DFT results

ordered Mg0.5Zn0.5O (R-3m)
functional: revTPSS
remark: doubtful: it includes the strain energy of another functional's geometry
ΔE relative to C2/m: 3.86 meV/atom

Mo1 O6 V3 (R3)
functional: PET-OMat-S (machine-learned potential)
V/N: 11.2 Å³ per atom

Hf1 S2, free-standing 2D crystal, +1.5% in-plane biaxial strain
functional: MS2
lowest zone-center optical phonon frequency (negative if imaginary): 153.1 cm^-1

Ag1 F2 Li1 (R-3m)
functional: LDA
computed Eg: 1.54 eV

T′-Pr2CuO4 (I4/mmm), +0.8% biaxial strain in the (001) plane
functional: PBE
DOS within ~0.2 eV of EF: 1.736 states/eV per atom
degree of spin polarisation around EF: 95.39 %
highest spin magnetic moment among all atomic sites: 1.712 μ_B
strain-induced change in total energy: 1.697 meV/atom
avg. in-plane stress (+ = tension): 2.910 GPa
experiment: unstrained Pr2CuO4 (I4/mmm): ordered moment = 0.4 μB (for Cu, neutron scattering)

ordered Zr0.5Ti0.5O2 (Cmmm)
functional: r2SCAN
hole conductivity effective mass (directional harmonic mean): 2.049 mₑ

Mg3Zn3S5Se (P3m1)
functional: PBEsol
hole conductivity effective mass (directional harmonic mean): 0.420 mₑ

Co2 Ge3 Pt2 Si1 (Pm)
functional: PET-OMat-S (machine-learned potential)
compression modulus: 155 GPa

O5 Sb1 Ta1 (P2/m)
functional: AM05
computed lowest direct bandgap: 1.208 eV

zinc-blende ScN
functional: GW (G0W0@LDA)
computed Eg: 3.56 eV
experiment: ScN (Fm-3m): band gap = 0.9 eV

Al1 Cu1 (P-6m2), -0.75% strain applied along the [0001] axis
functional: PET-OMAD-S (machine-learned potential)
remark: without LO-TO splitting
highest-frequency Γ mode without LO–TO splitting: 311 cm^-1

trigonal Se, +3% strain along [11-20], no Poisson relaxation
functional: HSE06@PBE
computed Eg: 1.08 eV
experiment: unstrained Se (hexagonal, P3121): band gap = 1.74 eV (300 K)